r2SCAN-L predicts that Hf2CrN [R-3m, No. 166] (remark: doubtful: it includes the strain energy of another functional's geometry) has a ΔH_f of -0.72 eV atom⁻¹.
r2SCAN+SOC gives Al4N2PAs [P3m1, No. 156] a ΔH_f of -0.75 eV atom⁻¹.
LDA gives SrCuZn2Ga [Imm2, No. 44] a ΔH_f of -0.22 eV atom⁻¹.
r2SCAN gives Sr3CaO4 [P-43m] a ΔH_f of -2.81 eV atom⁻¹.
rVV10 gives AgAuBr3Cl [Cc, No. 9] a ΔH_f of -0.50 eV atom⁻¹.
HSE06 predicts that HfCuSn [F-43m, No. 216] has a ΔH_f of -0.20 eV atom⁻¹.
RPA@r2SCAN gives NaAgIn2S2Te2 [C2, No. 5] a ΔH_f of -0.68 eV atom⁻¹.
PBEsol predicts that CuS [F-43m, No. 216] has a ΔH_f of -0.23 eV atom⁻¹. Measurements on CuS (P63/mmc) find a formation enthalpy of -53.1 kJ/mol (298 K).
r2SCAN-L gives TiNiCuZn [F-43m, No. 216] a ΔH_f of -0.26 eV atom⁻¹.
RPA@r2SCAN gives LaRhH6 [R-3m, No. 166] (remark: doubtful: it includes the strain energy of another functional's geometry) a ΔH_f of -0.42 eV atom⁻¹.
HSE06 gives BaAs2N [C2/m] (remark: doubtful: it includes the strain energy of another functional's geometry) a ΔH_f of -0.28 eV atom⁻¹.
r2SCAN gives Cs2HfF6 [Fm-3m] a ΔH_f of -3.74 eV atom⁻¹.
r2SCAN+D3(BJ)-ATM predicts that BaPtAu4 [Cmmm, No. 65] has a ΔH_f of -0.54 eV atom⁻¹.
PET-OMat-S (machine-learned potential) predicts that Mo5Ir [Cmmm, No. 65] has a ΔH_f of 0.07 eV atom⁻¹.
SevenNet-0+D3(BJ) (machine-learned potential) predicts that RhAlCl6 [C2, No. 5] has a ΔH_f of -1.23 eV atom⁻¹.
r2SCAN gives Pt3Se2S6 [P1, No. 1] a ΔH_f of -0.20 eV atom⁻¹.
HSE06 predicts that Hf2CN [P4/nmm] has a ΔH_f of -1.48 eV atom⁻¹.
r2SCAN predicts that CaWO4 [I41/a] has a ΔH_f of -2.87 eV atom⁻¹. In experiments on CaWO4 (I41/a), the formation enthalpy is -392.5 kcal/mol (298 K).
HSE06 gives YRh3Ga2 [P6/mmm, No. 191] a ΔH_f of -0.97 eV atom⁻¹.
r2SCAN+rVV10 predicts that CdSn2I3Br3 [Cm, No. 8] has a ΔH_f of -0.95 eV atom⁻¹.
SCAN predicts that Cs2AlH5 [P4/mmm] (remark: doubtful: it includes the strain energy of another functional's geometry) has a ΔH_f of -0.33 eV atom⁻¹.
r2SCAN gives MgCdTeS [Cm, No. 8] a ΔH_f of -1.02 eV atom⁻¹.
WC predicts that MgCd2O3 [Immm] has a ΔH_f of -1.70 eV atom⁻¹.
MS-PBEl gives HfPdAgGa [F-43m, No. 216] a ΔH_f of -0.47 eV atom⁻¹.
HSE06 predicts that Ca2C3 [C2/m, No. 12] has a ΔH_f of -0.17 eV atom⁻¹.
r2SCAN+rVV10 predicts that Ru2GeO [R3m, No. 160] has a ΔH_f of -0.19 eV atom⁻¹.
HSE06 predicts that PdGe [P4/nmm, No. 129] (remark: doubtful: it includes the strain energy of another functional's geometry) has a ΔH_f of -0.51 eV atom⁻¹.
HSE06 gives SnHg2ZnTe4 [P3m1, No. 156] a ΔH_f of -0.26 eV atom⁻¹.
r2SCAN predicts that Pd5AgS [P4/mmm, No. 123] has a ΔH_f of -0.16 eV atom⁻¹.
PET-OMat-S (machine-learned potential) gives Hg4BeSe2Te3 [Imm2, No. 44] a ΔH_f of -0.19 eV atom⁻¹.
LDA predicts that HfSe2Br2 [P-1] has a ΔH_f of -1.34 eV atom⁻¹.
rev-vdW-DF2 gives MoCo2Au2 [P-3m1, No. 164] a ΔH_f of 0.23 eV atom⁻¹.